DFT results

[r2SCAN] Co2Rh in Fd-3m, (110) surface: surface energy = 2.38 J/m2
[r2SCAN] Al2S3 in I-42d, tetragonal, (211) surface plane (remark: may be polar): surface energy = 0.31 J/m2
[r2SCAN] Ag3Mn(NO3)F6 in P1, (1-11) surface (remark: may be polar): surface energy = 0.34 J/m2
[r2SCAN] HfNbMn3Ge in P63mc, (10-11) surface: surface energy = 2.15 J/m2
[r2SCAN] MgZnGa2AlAs3S2 in R3m, rhombohedral, (11-20) surface plane: surface energy = 0.68 J/m2
[r2SCAN+rVV10] CaHgGe in Pnma, (210) surface: surface energy = 0.84 J/m2
[r2SCAN] Co2Be in I4/mmm, (105) surface: surface energy = 2.52 J/m2
[r2SCAN] NbPO5 in C2, (13-1) surface: surface energy = 0.43 J/m2
[r2SCAN] Ge in P21, monoclinic, (100) surface plane: surface energy = 0.87 J/m2; vs lab value: Ge (Fd-3m): surface energy 1.06 J/m² ({111} implied)
[r2SCAN] Ti3GaB8 in P6/mmm, (10-11) surface: surface energy = 2.48 J/m2
[r2SCAN] CsK2CuGe4 in Pnma, orthorhombic, (001) surface plane: surface energy = 0.26 J/m2
[r2SCAN+rVV10] NaFeSe2 in R3, (21-31) surface (remark: may be polar): surface energy = 0.45 J/m2
[r2SCAN] Sc2Pd3PtGa2 in Pmc21, orthorhombic, (001) surface plane, alternate slab termination: surface energy = 1.44 J/m2
[r2SCAN] CrTe in F-43m, (100) surface: surface energy = 0.26 J/m2
[r2SCAN] La3Ni2O7 in Cmcm, (201) surface: surface energy = 1.26 J/m2
[r2SCAN] TlAgS2 in I-4m2, tetragonal, (112) surface plane: surface energy = 0.14 J/m2
[r2SCAN] Mn2SiO5 in C2/c, monoclinic, (001) surface plane, alternate slab termination: surface energy = 1.94 J/m2
[r2SCAN] Ga2O3 in C2/m, monoclinic, (10-1) surface plane: surface energy = 0.50 J/m2
[r2SCAN] Fe2MnSn in Cmcm, orthorhombic, (100) surface plane: surface energy = 1.40 J/m2
[r2SCAN] V2MoIn in Fm-3m, cubic, (110) surface plane: surface energy = 1.82 J/m2
[r2SCAN] A-site-ordered perovskite BiCu3Fe4O12, (100) surface plane: surface energy = 1.11 J/m2
[r2SCAN] IrMoO6 in P21/c, monoclinic, (100) surface plane: surface energy = 0.59 J/m2
[r2SCAN] Ti2(CN2)3 in R-3c, (01-12) surface: surface energy = 0.42 J/m2
[r2SCAN] K2MgPb in Cmcm, (110) surface: surface energy = 0.29 J/m2